Compound; Space group; Functional; Result
Sb2(PO4)3; R-3; DFT-r2SCAN; "m*_DOS (electrons) 1.3 mₑ; N_c at 300 K 3.9e+19 cm⁻³; energy offset of the next same-spin conduction band 0.00 eV; exchange splitting between the conduction band minima of the two spin channels 1.78 eV; valence-band hole effective mass 13 mₑ; density of states effective mass of holes 14 mₑ"
C30H48O2; #2; r²SCAN+rVV10; "m*_DOS (electrons) 7.0 mₑ; N_c at 300 K 4.7e+20 cm⁻³; spacing of the two lowest CBs 0.33 eV; valence-band hole effective mass 6.4 mₑ; density of states effective mass of holes 6.8 mₑ; effective density of states in the valence band at 300 K 4.4e+20 cm⁻³"